r2SCAN run on BaSr2FeO5 in Immm finished: average volume per atom = 14.8 Å^3/atom
LDA run on CaMg2AsP in Cmmm (remark: doubtful: the gap is so narrow that the bands may be inverted) finished: electron effective mass = 0.33 m_e
r2SCAN run on melanothallite (Cu2OCl2), P substitutional on O (P_O), on 1 of 6 sublattice sites finished: lattice parameter a = 7.516 angstrom, lattice constant b = 9.994 angstrom, lattice parameter c = 9.873 angstrom, mean distance between the dopant and its 4 nearest neighbours = 2.238 angstrom, per-atom volume change ΔV/V0 = 4.303 %
LDA run on Ta3TeS in Cmcm, no. 63 (remark: doubtful: it includes the strain energy of another functional's geometry) finished: excess enthalpy over a mechanical mixture of I4/mmm Ta3Te2 and I4/mmm Ta3S2 = -9.051 meV atom⁻¹
r2SCAN run on Ca2CoNi3P4 in P-4m2, neutral Ca vacancy, 40-atom cell finished: DOS near EF (about ±0.4 eV) = 0.464 states/eV per atom, spin polarization near EF = -2.13 %, highest spin moment of any atom = 1.407 μB
PBEsol+DMFT run on Ba2TaNbO6 in Fm-3m, In substituting for Ta, 1 in 4 finished: maximum dynamically screened moment of a d shell in the paramagnetic state = 0.865 μB, max. d-shell μ_inst = 1.764 μB
HSE06 run on MgLi2SiSTe3 in Cm finished: formation energy from the elements = -0.85 eV/atom
PBEsol run on Ti5C4N in R-3m, no. 166, P substitutional on C (P_C) (site 2 of 2), on 1 of 16 sublattice sites finished: energy of substitution = 1.20 eV
PBEsol run on CsTiO6I in P312 finished: modulus of rigidity (Hill average) = 21.46 GPa, Hill-averaged Young's modulus = 56.64 GPa, single-crystal elastic constant C11 = 138.2 GPa, single-crystal elastic constant C12 = 78.68 GPa, single-crystal elastic constant C13 = 17.95 GPa
BEEF-vdW run on Zr4FeCo in I422, neutral Co-on-Fe antisite, 24-atom cell, from the pure elements (remark: doubtful: it includes the strain energy of another functional's geometry) finished: E_form = -0.33 eV
LAK run on ordered Li4OBr0.5Cl1.5 in Amm2, no. 38 (remark: doubtful: it includes the strain energy of another functional's geometry) finished: excess enthalpy over a mechanical mixture of I4/mmm Li4OBr2 and I4/mmm Li4OCl2 = 5.158 meV atom⁻¹
r2SCAN run on VW2GeSi5 in Fmm2, (010) surface, 6.8 Å film finished: average nearest-neighbor distance = 2.491 angstrom, film thickness (nucleus to nucleus) = 4.744 angstrom, minimum atomic pair distance r_min = 2.466 angstrom